formula	symmetry	functional	remark	mixing enthalpy with respect to Cmcm SrSc₂O₄ and Cmcm SrSc₂S₄ [meV atom⁻¹]
O₇SSc₄Sr₂	#12	vdW-DF	doubtful: it includes the strain energy of another functional's geometry	24.82